{"formula": "B4BiAsSb2", "sg": "Amm2", "case": "+0.8% biaxial strain in the (001) plane", "xc": "PET-OMat-S (machine-learned potential)", "strain energy [meV/atom]": 1.395, "average in-plane stress (tensile positive) [GPa]": 1.546}
{"formula": "Mn2Ta2CSi2", "sg": "I4/mmm, no. 139", "xc": "HSE", "density of states within about 0.2 eV of the Fermi energy [states/eV per atom]": 0.338, "spin polarization near the Fermi level [%]": -65.19, "max. atomic spin moment ms [Bohr magnetons]": 3.087}
{"formula": "Ti2Ru2CoCuAl2", "sg": "P-4m2, no. 115", "case": "P-4m2 ordering, 100% unlike pairs", "xc": "r²SCAN+rVV10", "calculated band gap Eg [eV]": 0.00}
{"formula": "B2Al2NP3", "sg": "P3m1, no. 156", "xc": "SevenNet-0 (machine-learned potential)", "formation enthalpy [eV/atom]": -0.45}
{"formula": "ordered Sr0.5Ca0.5AgAs0.5P0.5", "sg": "P-3m1, no. 164", "xc": "WC", "calculated band gap Eg [eV]": 0.00}
{"formula": "ordered Sr0.5Ca1.5IrAgN", "sg": "Pmma, no. 51", "xc": "r²SCAN+SOC", "density of states within about 0.4 eV of the Fermi energy [states/eV per atom]": 0.377, "ΔE relative to the Fmmm configuration [meV/atom]": -5.640}
{"formula": "MgBeMn2Te4", "sg": "R3m, no. 160", "xc": "MACE-MPA-0 (machine-learned potential)", "remark": "not the ground state", "formation enthalpy [eV/atom]": -0.33}
{"formula": "N-Nb2O5", "sg": "C2/m, no. 12", "xc": "r²SCAN+D3(BJ)-ATM", "average electron effective mass [m_e]": 0.69, "measured": "Nb2O5 (α): electron mass = 4 m_e (oxygen-deficient, n-type, Seebeck effect)"}
{"formula": "Ta2Sn2S7Se", "sg": "P3m1", "case": "at 2 GPa", "xc": "r²SCAN+D3(BJ)-ATM+SOC", "calculated band gap Eg [eV]": 0.00}
{"formula": "RbZn2Cl5", "sg": "C2, no. 5", "xc": "r²SCAN+D3(BJ)", "calculated minimum vertical band gap [eV]": 4.840}
{"formula": "FeCu2Ga3", "sg": "P4/mmm", "xc": "r²SCAN", "density of states within about 0.2 eV of the Fermi energy [states/eV per atom]": 0.193, "VRH shear modulus G [GPa]": 59.47, "Young's modulus (Voigt–Reuss–Hill average) [GPa]": 157.0, "stiffness matrix element C11 [GPa]": 206.3, "stiffness matrix element C12 [GPa]": 121.8, "stiffness matrix element C13 [GPa]": 116.2}
{"formula": "Pb2VO4", "sg": "I4/mmm, no. 139", "xc": "PBEsol+DMFT", "largest screened d-shell local moment in the paramagnetic phase [Bohr magnetons]": 0.703, "largest unscreened (instantaneous) d-shell local moment [Bohr magnetons]": 1.591, "quasiparticle mass enhancement": 2.139}
{"formula": "Mo3CAs", "sg": "Cmcm", "case": "+0.5% biaxial strain in the (001) plane", "xc": "HSE", "density of states within about 0.2 eV of the Fermi energy [states/eV per atom]": 0.557, "strain energy [meV/atom]": 0.894, "average in-plane stress (tensile positive) [GPa]": 2.046}
{"formula": "Y3Pd4As4", "sg": "Immm", "xc": "GGA-PBEsol", "density of states within about 0.4 eV of the Fermi energy [states/eV per atom]": 0.407}
{"formula": "Cd2Pb2S2SeTe", "sg": "Amm2", "xc": "r²SCAN", "D_calc [g cm⁻³]": 5.957, "average nearest-neighbor distance [Å]": 2.700, "a-axis length [Å]": 4.399, "unit-cell parameter b [Å]": 9.776, "unit-cell edge length c [Å]": 11.79, "average nearest-neighbor distance at the 4-coordinate Pb site [Å]": 2.945}
{"formula": "antifluorite Mg2Ge", "case": "under uniaxial strain of +2% in the [001] direction", "xc": "HSE06+BSE", "median optical transition energy E_med [eV]": 2.777}
{"formula": "LaScAl2O6", "sg": "P-3m1", "case": "+0.5% uniaxial strain along [11-20]", "xc": "GW (G0W0@r²SCAN)", "calculated minimum vertical band gap [eV]": 5.624, "median optical transition energy E_med [eV]": 11.32}
{"formula": "MnSnGe", "sg": "I4mm, no. 107", "case": "AFM ↑↑↓↓", "xc": "r²SCAN", "density of states within about 0.4 eV of the Fermi energy [states/eV per atom]": 0.550, "max. atomic spin moment ms [Bohr magnetons]": 3.097}
{"formula": "YTa7O19", "sg": "P-6c2", "case": "+1.5% biaxial strain in the (0001) plane, other dimensions held", "xc": "r²SCAN", "remark": "without LO-TO splitting", "highest Γ-point phonon frequency [cm^-1]": 975}
{"formula": "ZrRuCo4", "sg": "F-43m, no. 216", "xc": "SevenNet-0 (machine-learned potential)", "lowest q = 0 optical phonon frequency ν_opt (minus sign if imaginary) [cm^-1]": 84.13}
{"formula": "orthorhombic Bi2Se3", "sg": "Pnma", "case": "+1.5% shear strain between [010] and [001]", "xc": "r²SCAN+D4", "calculated minimum vertical band gap [eV]": 1.273, "measured": "unstrained Bi2Se3 (tetradymite, R-3m): band gap = 0.27 eV (298 K)"}
{"formula": "ordered Hg0.75Zn0.25S", "sg": "Amm2, no. 38", "xc": "LDA", "average volume per atom [Å³ per atom]": 23.1}
{"formula": "Pd2Te3", "sg": "R-3m, no. 166", "xc": "LDA", "remark": "doubtful", "density of states within about 0.2 eV of the Fermi energy [states/eV per atom]": 0.401}
{"formula": "LaScPtPdZn4", "sg": "Amm2", "xc": "r²SCAN", "D_calc [g cm⁻³]": 8.450, "average nearest-neighbor distance [Å]": 2.643, "a-axis length [Å]": 7.085, "unit-cell parameter b [Å]": 4.295, "unit-cell edge length c [Å]": 9.647, "average nearest-neighbor distance at the 9-coordinate Pd site [Å]": 2.696}